Computed values

Formula & Symmetry & System & Functional & Remark & Defect formation energy [eV] \\
\hline
SnAl2O4 & Ama2 & neutral Cu interstitial (Cu_i), 42-atom cell, μ_i = μ_i(pure element) & GGA-PBEsol & - & 2.93 \\
WPt5 & Cmmm & neutral vacancy on the W sublattice (VW), Pt-rich environment, 36 atoms per supercell & HSE06 & doubtful: it includes the strain energy of another functional's geometry & -0.01 \\